{"compound": "CdZn₅S₅Se", "space_group": "#3", "method": "HSE", "θ_D from the mean sound velocity [K]": 314.3}